Simulation summary

Task: estimate the HSE result for rock-salt GeS (remark: doubtful: the k-points may have missed a band edge, or a crossing of bands).
Answer: calculated band gap E_g 0.29 eV
In experiments on GeS (orthorhombic, Pnma), the band gap is 1.65 eV (direct).

Task: estimate the DFT-LDA result for Sr2HfSnO6 in P4/mcc.
Answer: calculated band gap E_g 3.53 eV

Task: estimate the DFT-LDA result for Ni5CuSe6 in R-3.
Answer: calculated band gap E_g 0.00 eV

Task: estimate the GGA-PBE result for BaCa2Ti3O9 in Cmmm.
Answer: calculated band gap E_g 1.87 eV

Q: What does HSE06@PBE give for hexagonal GeSb4Te7 (remark: doubtful: the step to a band edge, which was taken from another method's bands, may not hold here)?
A: The calculated band gap E_g is 0.25 eV.
Experiment gives GeSb4Te7 (amorphous) an optical gap of 0.5 eV (film, optical transmission).

Q: What does DFT-LDA give for Bi4O3S3 in P2/m?
A: The calculated band gap E_g is 0.43 eV.

Q: What does GW (G₀W₀@PBE) give for InAl5P6 in Cm?
A: The calculated band gap E_g is 2.56 eV.

Q: What does r²SCAN+rVV10 give for ordered In0.75Ga0.25P0.25Sb0.75 in Pmm2 (remark: doubtful: so small a gap may close between the k-points)?
A: The calculated band gap E_g is 0.04 eV.

Task: estimate the HSE06@PBE result for ordered In0.25Ga0.75Se0.75S0.25 in P3m1.
Answer: calculated band gap E_g 1.40 eV

Task: estimate the HSE06@PBE result for CaPdF6 in R-3 ((0001)-plane biaxial strain: -3%, cell clamped out of plane).
Answer: calculated band gap E_g 4.48 eV

Task: estimate the PBE0@PBE result for B2AsSb in R3m.
Answer: calculated band gap E_g 1.88 eV

Task: estimate the rev-vdW-DF2+U result for BaHfSn2O7 in Imma.
Answer: calculated band gap E_g 2.32 eV